Compound	Symmetry	Method	Mean atomic volume [A^3/atom]
CaHfIr2Al	I-4m2	PET-OMat-S (machine-learned potential)	20.3